First-principles data

- monoclinic ZrO₂, space group P21/c, doped with neodymium (6.25% of cation sites) and containing 1.56% compensating oxygen vacancies, polar-phase (111) in-plane lattice, ε_∥ = 0%, this phase in its lowest-energy epitaxial orientation, single quasirandom Zr₃₀Nd₂O₆₃ supercell: r2SCAN+rVV10 mean Born effective charge of Nd 4.18 e, mean Born effective charge of Zr 5.30 e, mean Born effective charge of O -2.66 e